First-principles data

Q: What does r2SCAN+rVV10 give for a-Sn0.6Ga0.31W0.09Ox (remark: a learned potential made the glass)?
A: The electronic dielectric constant is 4.17 and the static dielectric constant is 14.8.

Q: What does r2SCAN+rVV10 give for a-B-Al-O-N (cation ratio B:Al = 70:30, N/(N+O) = 0.32) (remark: a learned potential made the glass)?
A: The electronic dielectric constant is 2.82 and the static dielectric constant is 5.64.

Task: estimate the r2SCAN+rVV10 result for a-Al-Sc-O-N (cation ratio Al:Sc = 80:20, N/(N+O) = 0.35) (remark: a learned potential made the glass).
Answer: electronic dielectric constant 3.72 and static dielectric constant 11.2

Task: estimate the r2SCAN+rVV10 result for amorphous Zr51Si49 oxide (remark: a learned potential made the glass).
Answer: electronic dielectric constant 3.31 and static dielectric constant 11.3

Task: estimate the r2SCAN+rVV10 result for a-Si0.63Y0.25Al0.12Ox (remark: a learned potential made the glass).
Answer: electronic dielectric constant 2.64 and static dielectric constant 7.57

Q: What does r2SCAN+rVV10 give for a-Al0.55Ca0.26P0.19Ox (remark: a learned potential made the glass)?
A: The electronic dielectric constant is 2.68 and the static dielectric constant is 8.50.

Task: estimate the r2SCAN+rVV10 result for a-Ge–Si–Se (25 at.% Ge, 11 at.% Si and 64 at.% Se) (remark: a learned potential made the glass).
Answer: electronic dielectric constant 6.09 and static dielectric constant 8.74

Task: estimate the r2SCAN+rVV10 result for amorphous Al62B32Mg6 oxide (remark: a learned potential made the glass).
Answer: electronic dielectric constant 2.62 and static dielectric constant 7.47

Task: estimate the r2SCAN+rVV10 result for a-Ge–Te–S (26 at.% Ge, 16 at.% Te and 58 at.% S) (remark: a learned potential made the glass).
Answer: electronic dielectric constant 5.40 and static dielectric constant 7.67

Q: What does r2SCAN+rVV10 give for amorphous Zr64Al17Sr14La5 oxynitride with 38% N (remark: a learned potential made the glass)?
A: The electronic dielectric constant is 5.06 and the static dielectric constant is 21.0.

Q: What does r2SCAN+rVV10 give for a-Ta0.65Al0.27Ti0.08Ox (remark: a learned potential made the glass)?
A: The electronic dielectric constant is 4.01 and the static dielectric constant is 15.2.

Task: estimate the r2SCAN+rVV10 result for a-Zr-Al-Si-Hf-O-N (cation ratio Zr:Al:Si:Hf = 52:24:19:5, N/(N+O) = 0.36) (remark: a learned potential made the glass).
Answer: electronic dielectric constant 4.85 and static dielectric constant 18.6

Q: What does r2SCAN+rVV10 give for a-In-Sn-O (cation ratio In:Sn = 95:5) (remark: a learned potential made the glass)?
A: The electronic dielectric constant is 4.55 and the static dielectric constant is 17.3.

Q: What does r2SCAN+rVV10 give for a-Ta0.52Ti0.21Ge0.2Hf0.07Ox (remark: a learned potential made the glass)?
A: The electronic dielectric constant is 4.15 and the static dielectric constant is 16.9.

Task: estimate the r2SCAN+rVV10 result for a-B0.652C0.185N0.163:H (8 at.% H, 2.468 g/cm3) (remark: a learned potential made the glass).
Answer: electronic dielectric constant 8.98 and static dielectric constant 13.0

Q: What does r2SCAN+rVV10 give for amorphous Sb40Ge8Se52 (remark: a learned potential made the glass)?
A: The electronic dielectric constant is 11.9 and the static dielectric constant is 32.8.